Calculated properties

MgCd<sub>4</sub>S<sub>3</sub>Te<sub>2</sub> [No. 160], lattice parameters set to MgZn<sub>4</sub>S<sub>3</sub>Te<sub>2</sub> values by GGA-PBEsol -> calculated minimum direct energy gap 0.231 eV
In<sub>3</sub>Al<sub>3</sub>As<sub>2</sub>Sb<sub>4</sub> [No. 156] by r2SCAN+D4 (remark: doubtful: it includes the strain energy of another functional's geometry) -> formation enthalpy -0.26 eV/atom